At the r2SCAN ΔSCF on r2SCAN+rVV10 geometries level, a surface Mo atom (bonded to 2 O and 10 Mo, and to N of the adsorbate; 1.0 Å below the adsorbate-free surface's top heavy atom) beside reacted Hf(NEtMe)4 (split into C9H24HfN3 (on Mo and O) and C3H8N (on Mo)) on Mo(110), with half a layer of O in threefold hollows (2×1) (coverage 0.55 per nm²) (remark: its lab check passed, but had no case like this; other products may be lower) shows a Mo 3d5/2 BE (vs. EF, one-point calibration to experiment) of 228.38 eV, a XPS chemical shift of Mo 3d5/2 from the substrate component of 0.49 eV, a Mo 3d5/2 XPS shift due to initial-state effects, measured from the substrate's own peak of 0.55 eV and a screening component of the substrate-referenced molybdenum 3d5/2 binding-energy shift of -0.06 eV.